ScNbO4 (P-4m2) by MACE-MPA-0 (machine-learned potential) => volume 10.9 A^3/atom
Sn7C (P-43m), -1.5% biaxial strain in the (001) plane by PET-OMat-S (machine-learned potential) => strain energy Es 2.204 meV/atom, mean in-plane stress (negative in compression) -0.716 GPa